{"formula": "Mg2CdZnO4", "sg": "P-4m2", "xc": "DFT-PBEsol", "elastic constant C33 [GPa]": 139.2, "elastic constant C44 [GPa]": 52.08, "Poisson's ratio (Hill average)": 0.372, "longitudinal speed of sound in a polycrystal [km/s]": 5.986, "transverse speed of sound in a polycrystal [km/s]": 2.698, "elastic Debye temperature [K]": 386.8}
{"formula": "O2Pb3Y6", "sg": "No. 139", "xc": "DFT (LDA)", "elastic constant C33 [GPa]": 153.3, "elastic constant C44 [GPa]": 37.44, "Poisson's ratio (Hill average)": 0.276, "longitudinal speed of sound in a polycrystal [km/s]": 4.281, "transverse speed of sound in a polycrystal [km/s]": 2.380, "elastic Debye temperature [K]": 276.1}